crystal; case; functional; remark; result
non-crystalline InGaZnO₄; "O atom (bonded to 2 In and 1 Ga; to 2 In and 2 Ga without the defect; 2.79 Å from the defect) at an O vacancy holding two H (charge +2; as one H on metal and a hydroxyl; the missing O was bonded to 1 Ga and 3 Zn; nearest metals Zn at 1.8 Å, Zn at 1.9 Å, Zn at 2.7 Å, Ga at 3.1 Å and In at 3.4 Å)"; HSE06 on r²SCAN geometries; "such values missed their lab check; a learned potential made the glass"; oxygen-17 quadrupolar coupling C_Q 4.16 MHz
amorphous In-Ga-Zn oxide (In:Ga:Zn = 4:1:1); "O atom (bonded to 4 In; to 3 In without the defect; 2.42 Å from the defect) at interstitial H (charge -1; as H on metal; nearest metals In at 1.8 Å, In at 2.0 Å, In at 2.4 Å, In at 3.2 Å and In at 3.6 Å)"; HSE06 on r²SCAN geometries; "such values missed their lab check; a learned potential made the glass; the structure isn't a minimum in HSE06; usually not the lowest form at this charge; includes a lasting rearrangement of the glass"; oxygen-17 quadrupolar coupling C_Q 2.98 MHz
amorphous multicomponent oxide with In, Ga and Zn cations in a mole ratio of 2:1:1; "O atom (bonded to 1 Ga and 2 Zn; 3.19 Å from the defect) at interstitial H (charge +1; as a hydroxyl; nearest metals Zn at 2.2 Å, Ga at 2.4 Å, Zn at 2.4 Å, In at 2.6 Å and In at 2.8 Å)"; HSE06 on r²SCAN geometries; "such values missed their lab check; a learned potential made the glass; the sign means little, as η is near 1"; oxygen-17 quadrupolar coupling C_Q 4.68 MHz
amorphous multicomponent oxide with In, Ga and Zn cations in a mole ratio of 3:1:1; "O atom (neighbours Ga at 1.87 Å (which has 4 O), Ga at 1.91 Å (4 O), In at 2.22 Å (6 O), In at 2.46 Å (6 O); 2.22 Å from the defect) at an O vacancy (charge +2; the missing O was bonded to 1 In and 2 Ga; nearest metals Ga at 2.0 Å, In at 2.1 Å, Ga at 2.3 Å, Zn at 2.7 Å and In at 3.4 Å)"; HSE06 on r²SCAN geometries; "such values missed their lab check; a learned potential made the glass"; "oxygen-17 quadrupolar coupling C_Q 2.66 MHz; electric field gradient asymmetry parameter 0.55"
amorphous multicomponent oxide with In, Ga and Zn cations in a mole ratio of 1:3:6; O atom (bonded to 2 Ga and 2 Zn at 1.85 to 2.13 Å), quenched sample no. 1, free of defects; HSE06 on r²SCAN geometries; "such values missed their lab check; a learned potential made the glass"; oxygen-17 quadrupolar coupling C_Q -3.79 MHz
amorphous In-Ga-Zn oxide (In:Ga:Zn = 4:2:3); O atom (bonded to 3 In and 1 Zn at 2.04 to 2.20 Å), defect-free, quenched sample 1; r2SCAN meta-GGA; "such values missed their lab check; a learned potential made the glass; the sign means little, as η is near 1"; "oxygen-17 quadrupolar coupling C_Q 2.29 MHz; electric field gradient asymmetry parameter 0.94"
amorphous multicomponent oxide with In, Ga and Zn cations in a mole ratio of 3:1:2; "O atom (of a hydroxyl; neighbours Zn at 2.01 Å (which has 6 O), In at 2.18 Å (5 O), In at 2.36 Å (6 O); H at 0.967 Å; 0.97 Å from the defect) at interstitial H (charge +1; as a hydroxyl; nearest metals Zn at 2.4 Å, In at 2.5 Å, Ga at 2.6 Å, Ga at 2.9 Å and In at 2.9 Å)"; LAK on r²SCAN geometries; "such values missed their lab check; a learned potential made the glass; includes a lasting rearrangement of the glass"; "oxygen-17 quadrupolar coupling C_Q -6.68 MHz; electric field gradient asymmetry parameter 0.60"